Simulation summary

Within LAK + Landauer transport, P-decorated Σ27 (115)[1-10] STGB in face-centered cubic Cu (occupying Cu lattice sites, 1.0 solutes per nm²) (remark: the same calculation in r2SCAN missed its lab check on pure metals' clean boundaries; may depend on the cell's size; may not be converged; the boundary changed form in its last relaxation) is found to have an increase in resistance-area product over the clean boundary of 0.097 fΩ m², a RA product of 0.221 fΩ m², an electron reflection coefficient R (mean) of 19.9 % and a Landauer conductance divided by cross-sectional area of 0.9015 ×10¹⁵ S/m².